{"compound": "Co7Pt", "space_group": "P-6m2, no. 187", "method": "r2SCAN meta-GGA", "maximum local moment m_max [Bohr magnetons]": 1.99, "magnetic polarization J [T]": 1.68, "magnitude of the spin polarization at the Fermi level [%]": 64, "energy of the lowest non-ferromagnetic order relative to the ferromagnetic state [meV per magnetic atom]": 137}
{"compound": "Sr2CrNpO6", "space_group": "I4/m, no. 87", "method": "r²SCAN+U", "maximum local moment m_max [Bohr magnetons]": 2.41, "magnetic polarization J [T]": 0.00, "energy of the lowest non-ferromagnetic order relative to the ferromagnetic state [meV per magnetic atom]": -10}